{"compound": "the reaction Ru(EtCp)(dmpd)* + O* → Ru(EtCp)* + CH3C(CH2)CHC(CH2)(CH3)O* on Ru(10-15)", "system": "dmpd: 2,4-dimethylpentadienyl", "method": "harmonic transition-state theory on optB88-vdW//rev-vdW-DF2", "remark": "the same calculation in rev-vdW-DF2 missed its lab check on barriers; an adsorbate's ring lies on the surface, and has nearly left its metal; the saddle is only one stage's, and another may be higher; a lower path, on which other bonds change too, may exist; the barrier may be far too high, as the path may not begin at the reactant's lowest pose; DFT didn't follow the whole path", "300 °C reverse rate constant per site at unit coverages, log10(k/s⁻¹)": -20.9}